pre-reaction complex of the gas-phase reaction SiCl3(CH2CH2CH3) + Si(NH2)(OSiH3)3 → SiCl2(NH2)(CH2CH2CH3) + SiCl(OSiH3)3, singlet; second reactant: a molecular model of an amino group on oxide; surface modeled: silicon oxynitride / ωB97X-D3(BJ) / Si-Cl bond distance (bond that forms during the reaction): 3.72 Å / Si–Cl Mayer BO (bond made in the reaction): 0.03
transition state of the gas-phase reaction HfCpCl3 + SiH(NH2)3 → HfHCpCl2 + SiCl(NH2)3, singlet path; second reactant: a molecular model of a hydride on nitride; surface modeled: silicon nitride / ωB97X-D3(BJ) (remark: another of the model's groups binds in the highest saddle, which may lie too low) / r(Si–Cl) for the bond being formed: 2.12 Å / Mayer's bond order for the nascent silicon-chlorine bond: 0.93
SiHCl3 + N2H4 → SiHCl2NHNH2 + HCl protolysis transition state in the gas phase, on the S = 0 spin surface / ωB97X-D3(BJ) / breaking Si–Cl bond length: 3.03 Å / Mayer bond index of the breaking Si···Cl bond: 0.23 / breaking H–N bond length: 1.12 Å / Mayer bond index of the breaking H···N bond: 0.67 / r(Si–N) for the bond being formed: 1.82 Å / Mayer's bond order for the nascent silicon-nitrogen bond: 0.99
gaseous Si2Cl6 / PBE0-D3(BJ) / r(Si–Cl): 2.03 Å / Si-Si distance: 2.33 Å
gaseous SiCl2(NCMe), NCMe: acetonitrile / PBE0-D3(BJ) / coordination bond length Si-Cl, central atom to ligand: 2.131 Å / coordination bond length Si-N, central atom to ligand: 1.999 Å / intrinsic atomic orbital charge on the central Si: 0.52 e / Bader partial charge on the Si centre: 1.57 e
gas-phase reaction of Co(CO)3 with SiH2Cl2 giving the oxidative-addition product Co(SiH2Cl)Cl(CO)3 / ωB97X-D3(BJ) / r_Si–Cl (broken bond, product geometry): 2.56 Å / Mayer bond order between the formerly bonded Si and Cl atoms in the product: 0.35 / r(Co–Si) for the bond formed in the product: 2.28 Å / Mayer bond order of the new Co-Si bond in the product: 0.74 / r(Co–Cl) for the bond formed in the product: 2.20 Å / Mayer bond order of the new Co-Cl bond in the product: 0.76
the gas-phase addition WOCl4 + SiH2Cl2 → W(SiH2ClO)Cl5 / ωB97X-D3(BJ) / r_Si–Cl (broken bond, product geometry): 4.05 Å / Mayer bond order between the formerly bonded Si and Cl atoms in the product: 0.00 / r(W–Cl) for the bond formed in the product: 2.28 Å / Mayer bond order of the new W-Cl bond in the product: 1.15 / r(Si–O) for the bond formed in the product: 1.66 Å / Mayer bond order of the new Si-O bond in the product: 0.96
transition state for the gas-phase ligand-exchange reaction ScCl3 + SiH2Cl2 → ScHCl2 + SiHCl3, singlet pathway, elementary step 1 of 2 / ωB97X-D3(BJ) / Si-Cl bond distance (bond that forms during the reaction): 2.32 Å / Si–Cl Mayer BO (bond made in the reaction): 0.69
TS of the silylation SiCl4(g) + SiHCl3(g) → Si2Cl6(g) + HCl(g), on the S = 0 spin surface / ωB97X-D3(BJ) / breaking Si–Cl bond length: 2.49 Å / Mayer bond index of the breaking Si···Cl bond: 0.58 / breaking H–Si bond length: 1.77 Å / Mayer bond index of the breaking H···Si bond: 0.32 / forming Si–Si bond length: 2.65 Å / Mayer bond-order index for the developing Si-Si bond: 0.50
reaction Rh(acac) + SiH2Cl2 → Rh(SiH2Cl)(acac)Cl in the gas phase, acac: acetylacetonate / ωB97X-D3(BJ) / second reactant's reacting Si–Cl bond length: 2.04 Å / Mayer bond order of the reacting Si-Cl bond in the second reactant: 1.18 / Hirshfeld charge of the silicon atom in the second reactant: 0.35 e
product adduct in the gas-phase ligand-exchange reaction of RhCl(CO)2 with SiH2I2 to give RhI(CO)2 and SiH2ClI, calculated as a singlet / ωB97X-D3(BJ) / Si-Cl bond distance (bond that forms during the reaction): 2.07 Å / Si–Cl Mayer BO (bond made in the reaction): 1.09
TS for the abstraction SiHCl3 + CH3 → SiHCl2 + CH3Cl in the gas phase, doublet-state reaction / ωB97X-D3(BJ) / breaking Si–Cl bond length: 2.42 Å / Mayer bond index of the breaking Si···Cl bond: 0.66 / r(C–Cl) for the bond being formed: 1.95 Å / Mayer's bond order for the nascent carbon-chlorine bond: 0.65
gaseous SiCl2(NH3)⁺, doublet, cation of: amminedichlorosilicon / ωB97X-D3(BJ) / center-to-ligand Si-Cl separation: 2.000 Å / distance between Si and N: 1.910 Å / θ_Cl-Si-Cl: 116 ° / angle subtended at Si by Cl and N: 102 °
the transition state of the gas-phase ligand exchange SiHCl3 + Zn(C2H5)2 → SiHCl2CH2CH3 + Zn(C2H5)Cl, singlet path / ωB97X-D3(BJ) / breaking Si–Cl bond length: 2.11 Å / Mayer bond index of the breaking Si···Cl bond: 0.98 / breaking Zn–C bond length: 2.11 Å / Mayer bond index of the breaking Zn···C bond: 0.53 / r(Si–C) for the bond being formed: 2.28 Å / Mayer's bond order for the nascent silicon-carbon bond: 0.54
the reactant complex of the gas-phase reaction HfCpCl3 + SiH(NH2)3 → HfHCpCl2 + SiCl(NH2)3, singlet; second reactant: a molecular model of a hydride on nitride; surface modeled: silicon nitride / ωB97X-D3(BJ) / Si-Cl bond distance (bond that forms during the reaction): 3.21 Å / Si–Cl Mayer BO (bond made in the reaction): 0.06
transition state for SiCl(CH3)3 + SiH3OH → Si(CH3)3(OSiH3) + HCl in the gas phase, singlet path; second reactant: a molecular model of a lone silanol, in its smallest model; surface modeled: silica / ωB97X-D3(BJ) / breaking Si–Cl bond length: 2.37 Å / Mayer bond index of the breaking Si···Cl bond: 0.71 / breaking H–O bond length: 0.99 Å / Mayer bond index of the breaking H···O bond: 0.82 / r(Si–O) for the bond being formed: 2.04 Å / Mayer's bond order for the nascent silicon-oxygen bond: 0.49